Calculated properties

According to TASK, Sn_In + H near the interface of amorphous HfO2 on amorphous In2O3 (0.3 Å into the amorphous In2O3 from interface 1) (remark: one site in one model; one charge is only metastable; the glass itself may hold the carrier; its depth differs with its charge; the same calculation in HSE06 missed its lab check) has a transition level above valence band of amorphous In2O3 (+2/+1) of 2.80 eV and a transition level above valence band of amorphous In2O3 (+2/0) of 2.30 eV.